non-polar Pbcn phase of HfO2 with 6.25% of the cations replaced by Y and 3.12% by Mo, zero pressure, one Hf29Y2MoO64 SQS / r²SCAN+rVV10 / effective coordination number of O 2.8 / mean bond length around O 2.073 angstrom